Simulation summary

Within r2SCAN+rVV10, the CoSi2(001)/Pca2_1-Hf0.5Zr0.5O2(001)/CoSi2(001) junction in short circuit with Si termination of both electrodes (8 cation planes thick, ordered alloy, fluorite-type CoSi2 strained to fit the film, abrupt single-domain model, polarization counted from cubic fluorite, with 1/2 H added for each outermost cation at its top interface, polarized away from the top interface, at the interface that the polarization points toward) (remark: not checked against measurements; the electrode is strained by up to 5.1%) is found to have a surface density of contacts between the film's Zr and the electrode's Si of 15.1 per nm², a minimum distance between Zr in the film and Si in the electrode of 2.82 Å and an average Zr(film)–Si(electrode) bond length of 2.93 Å.